First-principles data

Experiment gives undoped ZnO (wurtzite, P63mc) a band gap of 3.2 eV.
Task: estimate the GW (G0W0@r2SCAN) result for Zn-site Te (Te_Zn) in wurtzite ZnO (1 of 18 replaced) (remark: doubtful).
Answer: calculated largest spacing between adjacent energy levels near the Fermi level 1.457 eV

Task: estimate the HSE06 result for Se-site Te (Te_Se) in Th₂N₂Se (P-3m1) (1 of 6 replaced).
Answer: calculated largest spacing between adjacent energy levels near the Fermi level 2.342 eV and calculated occupied-unoccupied gap 2.342 eV

Task: estimate the PBEsol result for CaSeO₄ (Cmce).
Answer: calculated largest spacing between adjacent energy levels near the Fermi level 3.660 eV and calculated occupied-unoccupied gap 3.660 eV

Q: What does HSE06 give for O-site N (N_O) (site 4 of 8) in ZnCdGeO₄ (Cm) (12.5% N-doped)?
A: The calculated largest spacing between adjacent energy levels near the Fermi level is 1.388 eV, the calculated occupied-unoccupied gap is 1.388 eV, the total magnetization of the cell is 1 μB and the maximum spin magnetic moment on a single atom is 0.628 μB.